{"compound": "Si dangling bond with mixed back-bonding (two C, one N) near nitrided-SiO2-covered 4H-SiC(11-20)", "system": "0.6 Å into the 4H-SiC from interface 1, total charge 0, reaction: Si• + HCl → Si-Cl + H", "method": "HISS", "remark": "one path at one site in one model; the products have a lower arrangement; not checked against measurements", "E_FS − E(DB⁰) − E(HCl, gas) [eV]": 0.53}
{"compound": "Ru(0001) slab, initially bare, with O surface coverage of 1.3 atoms per square nanometre", "system": "reaction O(g) → O(surface), 0.76 nm² cell", "method": "RPBE//r2SCAN+rVV10", "remark": "r2SCAN+rVV10 missed its lab check", "mean energy of reaction for building up this coverage from zero [eV]": -5.49}
{"compound": "Al(N(CH3)2)(acac)* → Al(acac)* + N(CH3)2* on the Al/Ir-terminated IrAl(110) surface", "system": "acac: acetylacetonate", "method": "rev-vdW-DF2", "remark": "this method puts whole depositions too far uphill", "reaction energy with each species adsorbed separately [eV]": 0.51}
{"compound": "gaseous NbF2", "method": "PBE0-D3(BJ)", "distance from the central Nb to the ligand F atom [angstrom]": 1.872, "intrinsic atomic orbital (IAO) charge of the central Nb atom [e]": 1.01, "atoms-in-molecules (AIM) charge of the central Nb atom [e]": 1.42}
{"compound": "carbon", "space_group": "Fd-3m, No. 227", "system": "Cl_C, charge -1, spin 1, about C2v symmetry, nucleus: C with 4 C at 1.48 to 1.56 Å, 1.48 Å from the atom with the most spin, mean of 4 alike", "method": "DD-PBE0 on HSE06 geometries", "isotropic HFCC for ¹³C [MHz]": -10.9, "¹³C anisotropic hyperfine parameter b (A∥ = a + 2b) [MHz]": 0.53, "net unpaired spin inside the atomic Voronoi polyhedron [electrons]": -0.001}
{"compound": "amorphous In-Ga-Zn-O (In:Ga:Zn = 2:2:1)", "system": "O atom (of a hydroxyl; neighbours In at 2.14 Å (which has 6 O), In at 2.15 Å (5 O); H at 0.963 Å; 0.96 Å from the defect) at interstitial H (charge -1; as a hydroxyl; nearest metals In at 2.6 Å, In at 2.6 Å, In at 2.8 Å, Zn at 3.1 Å and In at 3.2 Å)", "method": "DFT-r2SCAN", "remark": "such values missed their lab check; a learned potential made the glass; metals trap two of the electrons, and in HSE06 such forms are almost never as stable as charge +1; includes a lasting rearrangement of the glass", "¹⁷O QCC (C_Q) [MHz]": -7.24, "asymmetry parameter of the nuclear quadrupole interaction": 0.51}
{"compound": "gas-phase dissociative electron attachment e⁻ + InMe(NCO) → In(NCO) + CH3⁻", "method": "CCSD(T)//ωB97X-D3(BJ)", "remark": "not checked against measurements", "0 K thermochemical limit for the reaction [eV]": 0.53}
{"compound": "4H-silicon carbide", "space_group": "P63mc, No. 186", "system": "O_i-O_i pair, 4H polytype, charge +1, spin 1/2, about Cs symmetry, nucleus: Si with 1 O at 1.71 Å and 3 C at 1.84 to 1.86 Å, 2.53 Å from the atom with the most spin", "method": "DD-PBE0 on HSE06 geometries", "remark": "this charge is never the stable one", "net unpaired spin inside the atomic Voronoi polyhedron [electrons]": 0.007}
{"compound": "wurtzite Al0.75Sc0.25N with Hf on 4.17% of the cation sites and C on 4.17% of the anion sites", "system": "stress-free, one quasi-random Al34Sc12Hf2C2N46 cell", "method": "DFT-r2SCAN", "remark": "the same calculation in r2SCAN+rVV10 missed its lab check", "square of the thickness-mode electromechanical coupling factor k_t [%]": 17.7}
{"compound": "rutile TiO2 with 1 Be for Ti and 2 Ta for Ti in 16 formula units", "system": "lowest arrangement found, stress-free, space group Cm, the ideal rutile cell's axes a ≤ b", "method": "DFT-PBEsol", "remark": "not checked against measurements; the rutile cell is partly reconstructed; the rutile cell can't hold a distortion that may lower it; the cell is polar, so this may be a frozen ferroelectric's response; undoped rutile TiO2 comes out much too soft; includes local shifts around the defects", "ionic polarisation using formal charges [μC cm⁻²]": 13.1}
{"compound": "O on S's site in free-standing monolayer MoS2 (2H) under 2% biaxial tension", "method": "rev-vdW-DF2", "stable charge state at midgap Fermi level [e]": 0.00}
{"compound": "MoBr4(g) + 4/3 (CH3)3CNH2(g) = Mo(s) + 4/3 CH3C(CH2)CH3(g) + 2/3 N2(g) + 4 HBr(g)", "method": "ωB97M-V with measured sublimation enthalpies", "remark": "this method missed its lab check", "Δ_rH(298 K) [eV]": 1.30}
{"compound": "Al3Sc", "space_group": "Pm-3m", "system": "Cr migration by the vacancy mechanism, on Al's site, paired with a vacancy of Al", "method": "RPBE on r2SCAN geometries", "remark": "not checked against measurements; activation energies built on it missed their lab check", "3D migration barrier [eV]": 1.14, "highest saddle-point energy for solute jumps, relative to the most stable solute–vacancy pair [eV]": 1.14}
{"compound": "a 6-layer stack of WS2 in AbA BcB CaC AbA BcB CaC stacking", "system": "sites lettered from the bottom, anions in capitals", "method": "rev-vdW-DF2 with spin-orbit coupling", "remark": "not checked against measurements", "wavefunction weight on layer 6 from the bottom at the valence band edge E_v [%]": 16, "CB edge position (0.53 of the way from the zone centre to K) vs. top vacuum level [eV]": -4.605, "layer 1 contribution to the CBM (layers counted from the bottom) [%]": 32, "layer 2 contribution to the CBM (layers counted from the bottom) [%]": 39, "layer 3 contribution to the CBM (layers counted from the bottom) [%]": 21, "layer 4 contribution to the CBM (layers counted from the bottom) [%]": 7}
{"compound": "amorphous WO3 with 4.1 OH per nm² (a model of tungsten's native oxide), carrying the product of O-H* + Ru(EtCp)2 → O-Ru(EtCp)* + EtCpH", "system": "reaction Ru(EtCp)* + H2 → RuH(EtCp)* + H* (with that H on an atom that held the fragment), 1.46 nm² cell", "method": "rev-vdW-DF2//r2SCAN+rVV10", "remark": "not checked against measurements; may be too low, as electrons probably enter the slab's coarsely sampled conduction band; one patch of a glass that a learned potential made", "activation barrier from the adsorbed state [eV]": 1.22, "transition-state energy relative to the separated reactants [eV]": 0.87, "reaction energy to the adsorbed products, relative to the separated reactants [eV]": 0.36}
{"compound": "β-silicon nitride", "system": "C_i, charge -1, spin 1/2, about Cs symmetry", "method": "DD-PBE0 on HSE06 geometries", "N↑ − N↓ summed over all C atoms [electrons]": 0.03, "N↑ − N↓ summed over all N atoms [electrons]": 0.91, "N↑ − N↓ summed over all Si atoms [electrons]": 0.06}